According to r2SCAN+rVV10//rev-vdW-DF2, the reaction Me-amd* + O* → CH3NC(CH3)NCH2* + OH* on Rh(111) (Me-amd: N,N'-dimethylacetamidinate) (remark: not checked against measurements; the slab's lower magnetic state isn't used) has a reaction energy for separately adsorbed reactants and products of -0.17 eV.
At the rev-vdW-DF2 level, the reaction Ti(CH3CH(CH3)O)(NH)* → Ti(CH3CH(CH3)OH)N* on N/Ti-terminated TiN(100) (remark: this method puts whole depositions too far uphill) shows a reaction energy for separately adsorbed reactants and products of 1.99 eV.
According to optB88-vdW//rev-vdW-DF2, the reaction cyclo[C(CHCH)CHCHCHCHCH]* + O* → cyclo[C(CCH)CHCHCHCHCH]* + OH* on Mo(110) (remark: not checked against measurements) has a reaction energy for separately adsorbed reactants and products of 0.55 eV.
According to rev-vdW-DF2, splitting of CH3CO* into co-products CH3* and CO* on the (0001) face of ruthenium (remark: not checked against measurements) has a reaction energy for separately adsorbed reactants and products of -0.68 eV.
At the RPBE//rev-vdW-DF2 level, the reaction Ir(C2H4)* → Ir* + C2H4* on Ir(111) precovered with 3.9 CO per nm² (1.03 nm² cell) (remark: this method puts whole depositions too far uphill) shows a reaction energy for separately adsorbed reactants and products of 1.56 eV.
At the HSE06-D3(BJ)//r2SCAN+rVV10 level, the reaction O-H* + PH3 → O-PH2* + H2 on methyl-terminated amorphous SiO2 with residual OH (2.8 Si-CH3 and 1.4 OH per nm²), a model of SiOCH (1.45 nm² cell) (remark: not checked against measurements; one patch of a glass that a learned potential made; the slab may have a lower form) shows an E(adsorbed products) − E(separated reactants) of 0.13 eV, a ΔE, separated reactants → separated products of 0.19 eV and a desorption energy E_des of the gas-phase product of 0.06 eV.
According to optB88-vdW//rev-vdW-DF2, the reaction SiH* → H* + Si* on Si-terminated NiSi2(111) (remark: not checked against measurements) has a reaction energy for separately adsorbed reactants and products of -0.32 eV.
According to RPBE//rev-vdW-DF2, the reaction CH3CH(CH3)CH3* → CH3CH(CH2)CH3* + H* on Al/Rh-terminated RhAl(110) (remark: not checked against measurements) has a reaction energy for separately adsorbed reactants and products of 0.62 eV.
At the optB88-vdW//rev-vdW-DF2 level, the reaction SiFN(CH3)2* → N(CH3)2* + SiF* on Si-terminated MnP-type RhSi(011) (axes b < a < c) (remark: not checked against measurements) shows a reaction energy for separately adsorbed reactants and products of 0.62 eV.
According to rev-vdW-DF2, the reaction SiFI* → SiI* + F* on Si-terminated C54-TiSi2(111) (remark: not checked against measurements) has a reaction energy for separately adsorbed reactants and products of 0.22 eV.
At the r2SCAN+rVV10 level, the reaction SiHCl(g) → SiHCl* (addition to dangling bonds; the Si atom bridges the two sites) at the two atoms of the upper terrace's last dimer (bare Si and bare Si) on clean Si(001)-(2×1) with rebonded SB steps (4.73 nm² cell) (remark: not checked against measurements; the steps were kept buckled, though a level form with spins is lower in some methods) shows an energy of the product relative to the separated reactants of -3.23 eV.
According to HSE06-D3(BJ)//r2SCAN+rVV10, the reaction H* + H* → H2(g) (recombinative desorption) at two neighbouring top atoms (N-H and N-H) on GaN(000-1) surface with hydrogen adatoms (H on three top atoms in four, 1.05 nm² cell) (remark: not checked against measurements) has an energy of reaction to the separated products of 5.17 eV.
At the HSE06-D3(BJ)//r2SCAN+rVV10 level, the etch step (*Si)2SiH2 + H(g) → (*Si)SiH3 + *Si• (H• breaking the Si-Si back bond; once the site has reacted with 1 H2) on Si0.5Ge0.5(100)(2×1) with two H per dimer (one on each atom) (at a site with one Si that starts bonded to H at 1.49, H at 1.49, Si at 2.35 and Si at 2.35 Å, whose 2.35 Å bond breaks, 1.22 nm² cell) (remark: not checked against measurements; one random arrangement of the alloy) shows an E(product) − E(separated reactants) of -1.02 eV.
According to r2SCAN+rVV10, the reaction In-O + H2O → In-OH + H-O of one molecule with one In-O bond in glassy In2O3 (lowest found in a search over such bonds) (remark: this method missed its lab check on reaction energies; a learned potential made the glass; the search is unsure in glasses with a metal; the attacked bond doesn't fully break) has a Δ_rE relative to the infinitely separated molecule and glass, negative if exoergic of -0.67 eV.
At the rev-vdW-DF2//r2SCAN+rVV10 level, the reaction HfCl4 → HfCl3* + Cl* at a full inhibitor layer of butyl(dimethylamino)dimethylsilane (bound by SiMe2(nBu)(NMe2) → SiC8H20N* + ½ H2; 2.0 per nm²) on clean (110) surface of tungsten (1.48 nm² cell) (remark: not checked against measurements; the inhibitors move aside, over an unknown barrier) shows an E(adsorbed products) − E(separated reactants) of -1.38 eV.
According to rev-vdW-DF2, the reaction cyclo[CCHCHCHCHCH]* → CHCHCHCHCHC* on Al-terminated γ-TiAl(110) (remark: not checked against measurements) has a reaction energy for separately adsorbed reactants and products of -0.39 eV.
According to RPBE//rev-vdW-DF2, cleavage of bromine from surface-bound WBr5, with WBr4 and Br both staying adsorbed, on tetragonal WSi2(112) terminated by silicon (remark: this method puts whole depositions too far uphill; the surface itself rearranges) has a reaction energy for separately adsorbed reactants and products of -0.63 eV.
At the RPBE//rev-vdW-DF2 level, the reaction Ti(CH3)CpCl2* + H* → TiCpCl2* + CH4* on Al-terminated Al3Ti(110) (remark: this method puts whole depositions too far uphill) shows a reaction energy for separately adsorbed reactants and products of -1.77 eV.
At the optB88-vdW//rev-vdW-DF2 level, the dissociation of adsorbed Ta(CO)4 to adsorbed Ta(CO)3 and CO on N-terminated ε-TaN(10-11) (remark: this method puts whole depositions too far uphill) shows a reaction energy for separately adsorbed reactants and products of -0.55 eV.
At the RPBE//rev-vdW-DF2 level, the reaction HBr* → Br* + H* on Mo/N-terminated β-Mo2N(001) (remark: not checked against measurements) shows a reaction energy for separately adsorbed reactants and products of -1.94 eV.
At the rev-vdW-DF2//r2SCAN+rVV10 level, the reaction Ru(tmm)(CO)3 → Ru(tmm)(CO)2* + CO* (Ru(tmm)(CO)3 = tricarbonyl(trimethylenemethane)ruthenium) at a full inhibitor layer of 1-hexyne (bound by BuCCH → C6H9* + ½ H2; 6.1 per nm²), less one molecule per cell, on clean (111) surface of copper (1.48 nm² cell) (remark: not checked against measurements; the inhibitors move aside, over an unknown barrier) shows an E(adsorbed products) − E(separated reactants) of 0.56 eV.
According to HSE06-D3(BJ)//r2SCAN+rVV10, the reaction [C4H8O]* + Mo(CO)6 → [C4H8O]Mo(CO)5* + CO at a full inhibitor layer of butanal (bound by butanal → C4H8O*; 0.9 per nm²) on amorphous Si3N4 with 4.3 NH2 and 4.3 NH per 100 Å² of surface (1.16 nm² cell) (remark: not checked against measurements; its edge-sharing tetrahedra may be unusually reactive; one patch of a glass that a learned potential made; the slab has a lower form) has an E(adsorbed products) − E(separated reactants) of 1.38 eV.
According to optB88-vdW//r2SCAN+rVV10, the reaction O-H* + butanal → O-(butanal·H)* on amorphous Al2O3 surface with an OH density of 7.2 nm⁻² (1.11 nm² cell) (remark: not checked against measurements; includes a surface proton's move; one patch of a glass that a learned potential made; other bonds change too; the slab has a lower form) has an E(adsorbed products) − E(separated reactants) of -0.28 eV.